According to PET-OMAD-S (machine-learned potential), Zr4GaSnC2 (P-6m2, #187) has an E_f of -0.9 eV atom⁻¹.
According to r2SCAN+SOC, Zn2HgBiI3 (Pm, #6) has an E_f of -0.4 eV atom⁻¹.
According to HSE06, Cs2RbK3At6 (Cm, #8) has an E_f of -1.7 eV atom⁻¹.
According to r²SCAN, Ba3P2O2Se6 (P-3m1, #164) has an E_f of -1.7 eV atom⁻¹.
At the vdW-DF level, half-Heusler TiRhSb shows an E_f of -0.7 eV atom⁻¹.
At the WC level, La2PtO2 (I4/mmm) shows an E_f of -2.6 eV atom⁻¹.
According to GGA-PBEsol, Au2Ni4In2BC (I4/mmm, #139) has an E_f of 0.1 eV atom⁻¹.
At the SOGGA level, InSc2Zr (P4/mmm, #123) shows an E_f of -0.3 eV atom⁻¹.